According to r²SCAN, As2Hg4O7 (Pnma) has an electrons per atom (filled shells, O 2p) of 5.0 and a band centre from the valence band top (filled shells, O 2p) of -3.24 eV.
According to r²SCAN, BaF7Nb (P21/m) has an electrons per atom (filled shells, Ba 5p) of 6.0, a band centre from the valence band top (filled shells, Ba 5p) of -8.32 eV, an electrons per atom (filled shells, Nb 4d) of 2.1, a band centre from the valence band top (filled shells, Nb 4d) of -3.49 eV, an electrons per atom (filled shells, F 2p) of 5.6 and a band centre from the valence band top (filled shells, F 2p) of -1.69 eV.
At the r²SCAN level, CHfInTi (P-6m2) shows an electrons per atom (filled shells, Hf 5d) of 3.0, an electrons per atom (filled shells, Ti 3d) of 2.8, a band centre from the Fermi level (filled shells, Ti 3d) of -2.15 eV, an electrons per atom (filled shells, In 5s) of 1.2, a band centre from the Fermi level (filled shells, In 5s) of -5.40 eV and an electrons per atom (filled shells, In 5p) of 2.3.
According to r²SCAN, LaGaSn2 (P4/mmm) has an electrons per atom (filled shells, Ga 4p) of 1.7, a band centre from the Fermi level (filled shells, Ga 4p) of -2.65 eV, an electrons per atom (filled shells, Sn 5s) of 1.4, a band centre from the Fermi level (filled shells, Sn 5s) of -7.01 eV, an electrons per atom (filled shells, Sn 5p) of 2.4 and a band centre from the Fermi level (filled shells, Sn 5p) of -2.61 eV.
According to r²SCAN, MgNa2S4Zr (P2/m) has an electrons per atom (filled shells, Zr 4d) of 2.5, an electrons per atom (filled shells, S 3p) of 5.1 and a band centre from the valence band top (filled shells, S 3p) of -1.93 eV.
At the r2SCAN+U+rVV10 level, Cl6CsMnRh (P312) shows an electrons per atom (filled shells, Cs 5p) of 6.0, a band centre from the valence band top (filled shells, Cs 5p) of -7.15 eV, an electrons per atom (filled shells, Mn 3d) of 5.2, a band centre from the valence band top (filled shells, Mn 3d) of -2.75 eV, an electrons per atom (filled shells, Rh 4d) of 7.6 and a band centre from the valence band top (filled shells, Rh 4d) of -2.08 eV.
At the r²SCAN level, Sr2Au4Zn3In (P-4m2) shows an electrons per atom (filled shells, Au 5d) of 9.8, a band centre from the Fermi level (filled shells, Au 5d) of -4.80 eV, an electrons per atom (filled shells, Zn 3d) of 10, a band centre from the Fermi level (filled shells, Zn 3d) of -7.48 eV, an electrons per atom (filled shells, In 5s) of 1.6 and a band centre from the Fermi level (filled shells, In 5s) of -5.56 eV.
According to r²SCAN, F2NaO2Os (P21/c) has an electrons per atom (filled shells, Os 5d) of 5.3, a band centre from the valence band top (filled shells, Os 5d) of -4.73 eV, an electrons per atom (filled shells, O 2p) of 4.8, a band centre from the valence band top (filled shells, O 2p) of -4.80 eV, an electrons per atom (filled shells, F 2p) of 5.6 and a band centre from the valence band top (filled shells, F 2p) of -5.11 eV.
At the r²SCAN level, As2RhSc2 (P63/mmc) shows an electrons per atom (filled shells, Sc 3d) of 1.8, a band centre from the Fermi level (filled shells, Sc 3d) of -2.59 eV, an electrons per atom (filled shells, Rh 4d) of 8.4, a band centre from the Fermi level (filled shells, Rh 4d) of -3.00 eV, an electrons per atom (filled shells, As 4s) of 1.6 and a band centre from the Fermi level (filled shells, As 4s) of -11.62 eV.
According to r²SCAN, AgIn2Sn (P-3m1) has an electrons per atom (filled shells, Sn 5s) of 1.4, a band centre from the Fermi level (filled shells, Sn 5s) of -7.33 eV, an electrons per atom (filled shells, Sn 5p) of 2.7 and a band centre from the Fermi level (filled shells, Sn 5p) of -3.15 eV.
At the r²SCAN level, La7Ir4Pd (Cm) shows an electrons per atom (filled shells, Pd 4d) of 9.2 and a band centre from the Fermi level (filled shells, Pd 4d) of -3.59 eV.
According to r²SCAN, LaMn6Sn4Ge2 (P6/mmm) has an electrons per atom (filled shells, Sn 5s) of 1.5, a band centre from the Fermi level (filled shells, Sn 5s) of -7.42 eV, an electrons per atom (filled shells, Sn 5p) of 2.9, a band centre from the Fermi level (filled shells, Sn 5p) of -3.19 eV, an electrons per atom (filled shells, Ge 4s) of 1.5 and a band centre from the Fermi level (filled shells, Ge 4s) of -9.14 eV.
At the r2SCAN+rVV10 level, C15H12Cl2N2 (P-1) shows an electrons per atom (filled shells, Cl 3p) of 5.1 and a band centre from the valence band top (filled shells, Cl 3p) of -3.71 eV.
According to r2SCAN+rVV10, C3H15Cl3MnNO3P (P21) has an electrons per atom (filled shells, N 2p) of 3.7, a band centre from the valence band top (filled shells, N 2p) of -9.04 eV, an electrons per atom (filled shells, H 1s) of 0.5, a band centre from the valence band top (filled shells, H 1s) of -6.83 eV, an electrons per atom (filled shells, Mn 3d) of 5.2 and a band centre from the valence band top (filled shells, Mn 3d) of -1.63 eV.
According to r²SCAN, Al5BaLa4 (P4/mmm) has an electrons per atom (filled shells, Al 3p) of 2.0 and a band centre from the Fermi level (filled shells, Al 3p) of -1.39 eV.
At the r²SCAN level, Al2Ir2La (P4/nmm) shows an electrons per atom (filled shells, La 5d) of 2.0, a band centre from the Fermi level (filled shells, La 5d) of -3.00 eV, an electrons per atom (filled shells, La 4f) of 0.2, a band centre from the Fermi level (filled shells, La 4f) of -2.18 eV, an electrons per atom (filled shells, Ir 5d) of 8.2 and a band centre from the Fermi level (filled shells, Ir 5d) of -2.80 eV.
According to r²SCAN, InPdTi (Cmcm) has an electrons per atom (filled shells, Ti 3d) of 2.8, a band centre from the Fermi level (filled shells, Ti 3d) of -1.75 eV, an electrons per atom (filled shells, Pd 4d) of 9.3, a band centre from the Fermi level (filled shells, Pd 4d) of -3.56 eV, an electrons per atom (filled shells, In 5s) of 1.1 and a band centre from the Fermi level (filled shells, In 5s) of -6.47 eV.
At the r²SCAN level, EuV2Al20 (Fd-3m) shows an electrons per atom (filled shells, Eu 5d) of 2.5, a band centre from the Fermi level (filled shells, Eu 5d) of -3.37 eV, an electrons per atom (filled shells, Eu 4f) of 6.8, a band centre from the Fermi level (filled shells, Eu 4f) of -0.83 eV, an electrons per atom (filled shells, V 3d) of 4.3 and a band centre from the Fermi level (filled shells, V 3d) of -2.12 eV.
At the r2SCAN+rVV10 level, AgF6H3 (P-1) shows an electrons per atom (filled shells, Ag 4d) of 8.9, a band centre from the valence band top (filled shells, Ag 4d) of -3.18 eV, an electrons per atom (filled shells, H 1s) of 0.3, a band centre from the valence band top (filled shells, H 1s) of -5.91 eV, an electrons per atom (filled shells, F 2p) of 5.6 and a band centre from the valence band top (filled shells, F 2p) of -2.52 eV.
According to r2SCAN+rVV10, Sr2GeSb2 (P21/c) has an electrons per atom (filled shells, Ge 4s) of 1.5, a band centre from the valence band top (filled shells, Ge 4s) of -8.83 eV, an electrons per atom (filled shells, Ge 4p) of 2.9, an electrons per atom (filled shells, Sb 5s) of 1.7, a band centre from the valence band top (filled shells, Sb 5s) of -8.66 eV and an electrons per atom (filled shells, Sb 5p) of 4.3.
At the r²SCAN level, As3La2Rh4Sb (P-4m2) shows an electrons per atom (filled shells, Sb 5s) of 1.5, a band centre from the Fermi level (filled shells, Sb 5s) of -10.19 eV, an electrons per atom (filled shells, Sb 5p) of 3.1, a band centre from the Fermi level (filled shells, Sb 5p) of -4.12 eV, an electrons per atom (filled shells, As 4s) of 1.6 and a band centre from the Fermi level (filled shells, As 4s) of -11.84 eV.
According to r2SCAN+rVV10, SrSnSe2 (P21/c) has an electrons per atom (filled shells, Sn 5s) of 1.8, a band centre from the valence band top (filled shells, Sn 5s) of -5.83 eV, an electrons per atom (filled shells, Sn 5p) of 1.9, an electrons per atom (filled shells, Se 4p) of 4.9 and a band centre from the valence band top (filled shells, Se 4p) of -2.54 eV.
At the r²SCAN level, Fe8GaHf3 (R3m) shows an electrons per atom (filled shells, Ga 4p) of 2.6 and a band centre from the Fermi level (filled shells, Ga 4p) of -3.44 eV.
According to r²SCAN, Au4PdSc5 (P4/mmm) has an electrons per atom (filled shells, Sc 3d) of 1.8, a band centre from the Fermi level (filled shells, Sc 3d) of -2.43 eV, an electrons per atom (filled shells, Pd 4d) of 9.3, a band centre from the Fermi level (filled shells, Pd 4d) of -3.56 eV, an electrons per atom (filled shells, Au 5d) of 9.6 and a band centre from the Fermi level (filled shells, Au 5d) of -5.23 eV.
According to r²SCAN, Ba2MgRh4Sb3 (P-4m2) has an electrons per atom (filled shells, Ba 5p) of 6.0, a band centre from the Fermi level (filled shells, Ba 5p) of -13.32 eV, an electrons per atom (filled shells, Rh 4d) of 8.7, a band centre from the Fermi level (filled shells, Rh 4d) of -2.25 eV, an electrons per atom (filled shells, Sb 5s) of 1.6 and a band centre from the Fermi level (filled shells, Sb 5s) of -9.91 eV.
At the r2SCAN+rVV10 level, C6H18Cl2N2O2 (P-1) shows an electrons per atom (filled shells, N 2p) of 3.6, a band centre from the valence band top (filled shells, N 2p) of -7.00 eV, an electrons per atom (filled shells, Cl 3p) of 5.7 and a band centre from the valence band top (filled shells, Cl 3p) of -0.53 eV.
According to r²SCAN, Au2BiP2 (C2/m) has an electrons per atom (filled shells, Au 5d) of 9.6, a band centre from the valence band top (filled shells, Au 5d) of -4.37 eV, an electrons per atom (filled shells, Bi 6s) of 1.9, a band centre from the valence band top (filled shells, Bi 6s) of -11.00 eV, an electrons per atom (filled shells, Bi 6p) of 2.9 and a band centre from the valence band top (filled shells, Bi 6p) of -3.56 eV.
At the r²SCAN level, La5Pd2Rh2 (Cmce) shows an electrons per atom (filled shells, La 5d) of 2.1, a band centre from the Fermi level (filled shells, La 5d) of -2.17 eV, an electrons per atom (filled shells, La 4f) of 0.2, a band centre from the Fermi level (filled shells, La 4f) of -2.05 eV, an electrons per atom (filled shells, Rh 4d) of 8.3 and a band centre from the Fermi level (filled shells, Rh 4d) of -2.50 eV.
According to r²SCAN, Co3Ga2Ti2 (R-3m) has an electrons per atom (filled shells, Ga 4p) of 2.4 and a band centre from the Fermi level (filled shells, Ga 4p) of -3.61 eV.
According to r2SCAN+rVV10, IrS8Ti3 (R-3m) has an electrons per atom (filled shells, Ti 3d) of 2.7, an electrons per atom (filled shells, Ir 5d) of 7.4, a band centre from the Fermi level (filled shells, Ir 5d) of -3.23 eV, an electrons per atom (filled shells, S 3p) of 4.5 and a band centre from the Fermi level (filled shells, S 3p) of -2.99 eV.
At the r²SCAN level, HfSnTi2 (Cmcm) shows an electrons per atom (filled shells, Hf 5d) of 3.1, a band centre from the Fermi level (filled shells, Hf 5d) of -1.78 eV, an electrons per atom (filled shells, Ti 3d) of 2.9, a band centre from the Fermi level (filled shells, Ti 3d) of -1.29 eV, an electrons per atom (filled shells, Sn 5s) of 1.3 and a band centre from the Fermi level (filled shells, Sn 5s) of -8.12 eV.
At the r²SCAN level, Cu2Ge3Sc2 (Cmcm) shows an electrons per atom (filled shells, Sc 3d) of 2.0, a band centre from the Fermi level (filled shells, Sc 3d) of -2.40 eV, an electrons per atom (filled shells, Cu 3d) of 9.7, a band centre from the Fermi level (filled shells, Cu 3d) of -3.97 eV, an electrons per atom (filled shells, Ge 4s) of 1.4 and a band centre from the Fermi level (filled shells, Ge 4s) of -9.64 eV.